hybrid DFT (HSE06) gives the neutral Rh self-interstitial in Rh3TiZr2 [Immm, no. 71] (simulation box of 36 atoms) a density of states within about 0.4 eV of the Fermi level of 0.408 states/eV per atom. DFT-PBEsol predicts that the (110) surface of Sn2GeSi [I-42d] (6.4 Å film, hydrogen-capped) has an ionization energy of 4.64 eV.